Calculated properties

Formula & Symmetry & System & Method & Calculated band gap [eV] \\
\hline
AgAuIn$_{4}$ & P4/mbm, tetragonal & 2 + 2 superlattice & PBEsol & 0.00 \\